Simulation summary

Crystal & Space group & Case & Functional & Remark & Result \\
\hline
ordered Mg$_{0.125}$Zn$_{0.875}$O & C2/m & neutral O$_{\mathrm{i}}$, 48-atom cell & HSE06 & - & maximum change in position of a host atom 0.691 Å \\
UHg$_{2}$ & P6/mmm & (10$\bar{1}$0) face, 4.4 Å film & PBEsol+SOC & - & N(E) within ~0.2 eV of E$_{F}$ 2.120 states/eV per atom; largest on-site spin moment 2.915 μ_B; highest atom-resolved orbital moment m$_{L}$ in absolute value 2.314 μ_B \\
CoAl$_{2}$S$_{4}$ & I4$_{1}$/amd & - & r²SCAN & not the ground state & a-axis length 7.050 Å; unit-cell parameter c 9.965 Å \\
Pt$_{7}$PdGe$_{2}$Si$_{6}$ & Pm & neutral V$_{\mathrm{Pt}}$ (site 2 of 7), 32-atom cell & PBEsol & - & N(E) within ~0.4 eV of E$_{F}$ 0.258 states/eV per atom \\
Nb$_{2}$Te$_{3}$ & P2$_{1}$/m & - & PBEsol & - & θ$_{D}$^el 270.2 K \\
ZrPd$_{2}$Cu & Pmmn & Ti$_{\mathrm{Zr}}$, 1 in 8 & r²SCAN & - & substitution energy 0.5 eV \\
ScAgF$_{4}$ & P2$_{1}$/c & (110) face, 9.7 Å film & AM05 & - & calculated lowest direct bandgap 2.433 eV \\
Zr$_{4}$NbC$_{4}$ & I4/m & (001) face, 4.7 Å film & r2SCAN+SOC & - & WF 3.3 eV \\
Ir4Mg3Si & Fmmm & - & HSE12s & - & N(E) within ~0.4 eV of E$_{F}$ 0.225 states/eV per atom \\
ordered Hg$_{0.5}$Zn$_{0.5}$S$_{0.75}$Se$_{0.25}$ & Cm & neutral S$_{\mathrm{i}}$, 32-atom cell, from the pure elements & vdW-DF3-opt2 & doubtful: it includes the strain energy of another functional's geometry & ΔE$_{f}$ 1.3 eV \\
Mg$_{2}$Nb$_{2}$O$_{7}$ & C2/m & (010) face, 13.1 Å film & SevenNet-0 (machine-learned potential) & - & surface formation energy 0.7 J m-2 \\
AsTe$_{2}$ & C2/m & Cl$_{\mathrm{Te}}$ (3-fold site), 1 in 24 & rSCAN & doubtful: it includes the strain energy of another functional's geometry & substitution energy -1.1 eV \\
B2 FeSi & - & Re$_{\mathrm{Fe}}$, 1 in 16 & r²SCAN & - & a-axis length 2.746 Å; average distance from the dopant site to its 8 nearest neighbors 2.431 Å; change in average atomic volume 2.125 % \\
Ta$_{4}$GaTe$_{4}$Se$_{4}$ & F$\bar{4}$3m & Ge$_{\mathrm{Ga}}$, 1 in 4 & r²SCAN & - & N(E) within ~0.4 eV of E$_{F}$ 0.586 states/eV per atom \\
ZrSn$_{2}$S$_{2}$Se$_{4}$ & - & sheet & LDA & doubtful & electron affinity χ 5.9 eV \\
Hf2SnSSe5 & Cm & sheet, 1 layer & HSE06+D3 & - & electron affinity χ 5.5 eV \\